Formula  Symmetry  System  Method  Result
rhombohedral Ba2N  R-3m  -  DFT (r2SCAN)  ab-plane ρ × λ 26.66 10⁻¹⁶ Ω m²; product of resistivity and electron mean free path along the c direction 206.3 10⁻¹⁶ Ω m²
tetragonal YC2  -  uniaxial strain ∥ [001]: -2%  DFT (r2SCAN)  ab-plane ρ × λ 12.61 10⁻¹⁶ Ω m²; product of resistivity and electron mean free path along the c direction 7.760 10⁻¹⁶ Ω m²; energy difference ΔE with respect to the unstrained lattice 8.876 meV per atom; axial stress under uniaxial loading (tensile positive) -10.76 GPa
face-centered cubic Pt  -  under biaxial strain of +3% in the (001) plane  DFT-PBE  ab-plane ρ × λ 3.780 10⁻¹⁶ Ω m²; product of resistivity and electron mean free path along the c direction 3.667 10⁻¹⁶ Ω m²; energy difference ΔE with respect to the unstrained lattice 13.77 meV per atom; direction-averaged in-plane stress σip (positive for tension) 4.348 GPa
white tin (Sn)  -  at 6 GPa  DFT-PBEsol  ab-plane ρ × λ 7.463 10⁻¹⁶ Ω m²; product of resistivity and electron mean free path along the c direction 8.643 10⁻¹⁶ Ω m²
L10 PdAu  P4/mmm  -  DFT-PBEsol  ab-plane ρ × λ 8.155 10⁻¹⁶ Ω m²; product of resistivity and electron mean free path along the c direction 12.03 10⁻¹⁶ Ω m²; VRH Poisson's ratio 0.382; polycrystalline longitudinal sound velocity 3.989 km s⁻¹; S-wave velocity of the polycrystalline material 1.743 km s⁻¹; elastic Debye temperature θD 233.9 K
MoP  P-6m2  at 2 GPa  AM05  ab-plane ρ × λ 12.35 10⁻¹⁶ Ω m²; product of resistivity and electron mean free path along the c direction 8.926 10⁻¹⁶ Ω m²
WTaCSi  P3m1  on the lattice of WMoCSi  DFT-PBEsol  ab-plane ρ × λ 12.25 10⁻¹⁶ Ω m²; product of resistivity and electron mean free path along the c direction 10.23 10⁻¹⁶ Ω m²
tetragonal TiH2  -  at 7.5 GPa  DFT-PBE  ab-plane ρ × λ 16.01 10⁻¹⁶ Ω m²; product of resistivity and electron mean free path along the c direction 14.03 10⁻¹⁶ Ω m²
trigonal TaWMoAs3  P3m1  -  DFT (r2SCAN)  ab-plane ρ × λ 15.86 10⁻¹⁶ Ω m²; product of resistivity and electron mean free path along the c direction 10.65 10⁻¹⁶ Ω m²; VRH Poisson's ratio 0.258; polycrystalline longitudinal sound velocity 5.502 km s⁻¹; S-wave velocity of the polycrystalline material 3.140 km s⁻¹; elastic Debye temperature θD 407.7 K
Ru3Ir  P-6m2  -  DFT-PBEsol  ab-plane ρ × λ 5.032 10⁻¹⁶ Ω m²; product of resistivity and electron mean free path along the c direction 5.653 10⁻¹⁶ Ω m²
NiAs-type CuSn  P63/mmc  -  DFT-PBEsol  ab-plane ρ × λ 8.342 10⁻¹⁶ Ω m²; product of resistivity and electron mean free path along the c direction 10.09 10⁻¹⁶ Ω m²
fcc Ca  -  under biaxial strain of -1.5% in the (001) plane  PBE+D3(BJ)  ab-plane ρ × λ 12.43 10⁻¹⁶ Ω m²; product of resistivity and electron mean free path along the c direction 12.51 10⁻¹⁶ Ω m²; energy difference ΔE with respect to the unstrained lattice 1.141 meV per atom; direction-averaged in-plane stress σip (positive for tension) -0.302 GPa
Ru2Ir  P-3m1  -  rev-vdW-DF2  ab-plane ρ × λ 3.759 10⁻¹⁶ Ω m²; product of resistivity and electron mean free path along the c direction 5.971 10⁻¹⁶ Ω m²
B2 AuZn  -  under biaxial strain of -0.8% in the (001) plane  DFT-PBEsol  ab-plane ρ × λ 8.200 10⁻¹⁶ Ω m²; product of resistivity and electron mean free path along the c direction 8.206 10⁻¹⁶ Ω m²; direction-averaged in-plane stress σip (positive for tension) -0.195 GPa
tetragonal Zr2Ag  I4/mmm  under biaxial strain of -0.75% in the (001) plane  DFT-PBEsol  ab-plane ρ × λ 14.19 10⁻¹⁶ Ω m²; product of resistivity and electron mean free path along the c direction 12.10 10⁻¹⁶ Ω m²; energy difference ΔE with respect to the unstrained lattice 0.643 meV per atom; direction-averaged in-plane stress σip (positive for tension) -0.451 GPa
trigonal TiMoC  P3m1  -  DFT-PBEsol  ab-plane ρ × λ 18.94 10⁻¹⁶ Ω m²; product of resistivity and electron mean free path along the c direction 17.63 10⁻¹⁶ Ω m²